At the r2SCAN on HSE06 geometries level, a pair made of a Sc dopant on a Mg site and a F dopant on an O site ($\mathrm{Sc_{Mg}}$–$\mathrm{F_{O}}$) in rocksalt MgO (charge +1, spin 1/2, about C2v symmetry, nucleus: Mg with 6 O at 2.10 to 2.13 Å, 2.97 Å from the atom with the most spin, mean of 2 alike) shows a quadrupole coupling eQVzz/h of ²⁵Mg of 1.15 MHz and a net spin on the atom (in its Voronoi cell) of 0.009 electrons.